Calculated properties

Calculations on the gas-phase ion-pair formation e⁻ + SiHMe2 → SiMe2⁺ + H⁻ + e⁻ with CCSD(T)//ωB97X-D3(BJ) (remark: not checked against measurements) yield a minimum energy thermochemically required for the reaction at 0 K of 9.91 eV. With CCSD(T)//ωB97X-D3(BJ), we obtain for the gas-phase DEA reaction MoSCl₄ + e⁻ → MoCl₄⁻ + S (remark: not checked against measurements; a large triples correction) a minimum energy thermochemically required for the reaction at 0 K of 0.10 eV. With B2GP-PLYP-D3(BJ)//ωB97X-D3(BJ), we obtain for the gas-phase ion-pair formation e⁻ + TeCl(NMe2) → Te(NMe2)⁺ + Cl⁻ + e⁻ (remark: not checked against measurements) a minimum energy thermochemically required for the reaction at 0 K of 6.57 eV. Calculations on the gas-phase dissociative ionization e⁻ + Zr(NH2)2(NMe2) → Zr(NH2)2⁺ + NMe2 + 2 e⁻ with r2SCAN-D4//ωB97X-D3(BJ) (remark: not checked against measurements) yield a minimum energy thermochemically required for the reaction at 0 K of 9.81 eV. With r2SCAN-D4//ωB97X-D3(BJ), we obtain for the electron-impact fragmentation of SO(OH)₂ gas into the positive ion SO(OH)⁺ and the negative ion OH⁻ (parent molecule: sulfurous acid) (remark: not checked against measurements) a minimum energy thermochemically required for the reaction at 0 K of 10.28 eV. With PBE0-D3(BJ)//ωB97X-D3(BJ), we obtain for the gas-phase dissociative electron attachment e⁻ + Te(NMe2)(OH) → Te(NMe2) + OH⁻ (remark: not checked against measurements) a minimum energy thermochemically required for the reaction at 0 K of 1.03 eV. With B2GP-PLYP-D3(BJ)//ωB97X-D3(BJ), we obtain for the gas-phase dissociative ionization e⁻ + PbI3 → PbI2 + I⁺ + 2 e⁻ (remark: not checked against measurements) a minimum energy thermochemically required for the reaction at 0 K of 10.92 eV. With PBE0-D3(BJ)//ωB97X-D3(BJ), we obtain for Cl⁻ formation from gaseous AsF₂Cl by electron-induced ion-pair dissociation, leaving AsF₂⁺ (remark: not checked against measurements) a minimum energy thermochemically required for the reaction at 0 K of 9.11 eV. Calculations on the gas-phase ion-pair formation e⁻ + NiH(dmap) → NiH⁻ + dmap⁺ (rearranged) + e⁻ (dmap: 1-dimethylamino-2-propoxo) with PBE0-D3(BJ)//ωB97X-D3(BJ) (remark: not checked against measurements; a ground state's spin is unsure) yield a minimum energy thermochemically required for the reaction at 0 K of 8.04 eV. With r2SCAN-D4//ωB97X-D3(BJ), we obtain for the gas-phase dipolar dissociation e⁻ + BF → B⁺ + F⁻ + e⁻ (remark: not checked against measurements) a minimum energy thermochemically required for the reaction at 0 K of 13.20 eV. With CCSD(T)//ωB97X-D3(BJ), we obtain for the gas-phase EI fragmentation GeFBr₂ + e⁻ → [GeFBr]⁺ + Br + 2e⁻ (remark: not checked against measurements) a minimum energy thermochemically required for the reaction at 0 K of 11.66 eV. With B2GP-PLYP-D3(BJ)//ωB97X-D3(BJ), we obtain for the ionizing electron–C₂H₅ collision producing CH₃ + CH₂⁺ + 2e in the gas phase (parent molecule: ethyl radical) (remark: not checked against measurements) a minimum energy thermochemically required for the reaction at 0 K of 14.44 eV. Calculations on the gas-phase dissociative electron attachment e⁻ + GeMe2(vinyl) → GeMe(vinyl)⁻ + CH3 with ωB97M-V//ωB97X-D3(BJ) (remark: not checked against measurements) yield a minimum energy thermochemically required for the reaction at 0 K of 1.25 eV. Calculations on the gas-phase dissociative electron attachment e⁻ + GaCl2(NC4H8) → GaCl(NC4H8)⁻ + Cl (ligand: pyrrolidino) with r2SCAN-D4//ωB97X-D3(BJ) (remark: not checked against measurements) yield a minimum energy thermochemically required for the reaction at 0 K of 2.01 eV. Calculations on the ionizing electron–GaF₂(OH) collision in the gas phase that yields the GaF₂ cation, a neutral OH fragment and 2 free electrons with B2GP-PLYP-D3(BJ)//ωB97X-D3(BJ) (remark: not checked against measurements) yield a minimum energy thermochemically required for the reaction at 0 K of 13.48 eV. Calculations on the gas-phase dissociative ionization e⁻ + WF3Cl → WF3 + Cl⁺ + 2 e⁻ with ωB97M-V//ωB97X-D3(BJ) (remark: not checked against measurements; a ground state's spin is unsure) yield a minimum energy thermochemically required for the reaction at 0 K of 16.88 eV. With B2GP-PLYP-D3(BJ)//ωB97X-D3(BJ), we obtain for the gas-phase ion-pair formation e⁻ + Te(NMe2)(OH) → Te(OH)⁻ + NMe2⁺ + e⁻ (remark: not checked against measurements; a ground state's spin is unsure; the ion is taken intact, though it has a lower isomer) a minimum energy thermochemically required for the reaction at 0 K of 9.07 eV. Calculations on O⁻ formation from gaseous GeOBr₂ by electron-induced ion-pair dissociation, leaving GeBr₂⁺ with CCSD(T)//ωB97X-D3(BJ) (remark: not checked against measurements) yield a minimum energy thermochemically required for the reaction at 0 K of 11.78 eV. Calculations on the gas-phase dissociative electron attachment e⁻ + Se(iPr)2 → Se(iPr)⁻ + iPr with CCSD(T)//ωB97X-D3(BJ) (remark: not checked against measurements) yield a minimum energy thermochemically required for the reaction at 0 K of 0.71 eV. With ωB97M-V//ωB97X-D3(BJ), we obtain for the gas-phase dissociative electron attachment e⁻ + Ti(NEt2) → Ti⁻ + NEt2 (remark: not checked against measurements; unsure, as CCSD(T) disagrees; a ground state's spin is unsure) a minimum energy thermochemically required for the reaction at 0 K of 2.60 eV. With CCSD(T)//ωB97X-D3(BJ), we obtain for the gas-phase ion-pair formation e⁻ + AlH(OH) → Al(OH)⁺ + H⁻ + e⁻ (remark: not checked against measurements) a minimum energy thermochemically required for the reaction at 0 K of 9.70 eV. With CCSD(T)//ωB97X-D3(BJ), we obtain for the gas-phase dissociative electron attachment e⁻ + CH2=CMeCOOMe → CH3C(CH2)CO⁻ + OCH3 (parent molecule: methyl methacrylate) (remark: not checked against measurements; a ground state's spin is unsure) a minimum energy thermochemically required for the reaction at 0 K of 3.72 eV. Calculations on the gas-phase dissociative ionization e⁻ + TaF5(NMe3) → TaF5 + NMe3⁺ + 2 e⁻ with ωB97M-V//ωB97X-D3(BJ) (remark: not checked against measurements) yield a minimum energy thermochemically required for the reaction at 0 K of 9.20 eV. Calculations on the gas-phase EI fragmentation RhHF₂ + e⁻ → [RhF₂]⁺ + H + 2e⁻ with ωB97M-V//ωB97X-D3(BJ) (remark: not checked against measurements) yield a minimum energy thermochemically required for the reaction at 0 K of 12.77 eV. Calculations on the gas-phase dissociative ionization e⁻ + MoMe3 → MoMe2⁺ + CH3 + 2 e⁻ with ωB97M-V//ωB97X-D3(BJ) (remark: not checked against measurements) yield a minimum energy thermochemically required for the reaction at 0 K of 9.81 eV. Calculations on the gas-phase EI fragmentation WF₂Cl₃ + e⁻ → [WF₂Cl₂]⁺ + Cl + 2e⁻ with PBE0-D3(BJ)//ωB97X-D3(BJ) (remark: not checked against measurements) yield a minimum energy thermochemically required for the reaction at 0 K of 11.56 eV. Calculations on the gas-phase dissociative electron attachment e⁻ + Sn(OtBu) → Sn + OtBu⁻ with CCSD(T)//ωB97X-D3(BJ) (remark: not checked against measurements; an atom's spin-orbit lowering may be too small) yield a minimum energy thermochemically required for the reaction at 0 K of 1.42 eV. With r2SCAN-D4//ωB97X-D3(BJ), we obtain for the gas-phase ion-pair formation e⁻ + ZnEtCl → ZnCl⁻ + C2H5⁺ + e⁻ (remark: not checked against measurements) a minimum energy thermochemically required for the reaction at 0 K of 8.97 eV. With ωB97M-V//ωB97X-D3(BJ), we obtain for the gas-phase dissociative electron attachment e⁻ + InMe2(tBu) → InMe2 + tBu⁻ (remark: not checked against measurements) a minimum energy thermochemically required for the reaction at 0 K of 2.35 eV. With PBE0-D3(BJ)//ωB97X-D3(BJ), we obtain for the ionizing electron–Mo(OH)₃ collision in the gas phase that yields the Mo(OH)₂ cation, a neutral OH fragment and 2 free electrons (remark: not checked against measurements) a minimum energy thermochemically required for the reaction at 0 K of 11.43 eV. With CCSD(T)//ωB97X-D3(BJ), we obtain for the gas-phase dissociative ionization e⁻ + CrI → Cr + I⁺ + 2 e⁻ (remark: not checked against measurements; includes a large, rough spin-orbit shift) a minimum energy thermochemically required for the reaction at 0 K of 12.90 eV. Calculations on the reaction FeBr(CO)₂(g) + e⁻ → FeBr(CO)⁻(g) + CO⁺(g) + e⁻ with PBE0-D3(BJ)//ωB97X-D3(BJ) (remark: not checked against measurements; a ground state's spin is unsure) yield a minimum energy thermochemically required for the reaction at 0 K of 13.44 eV.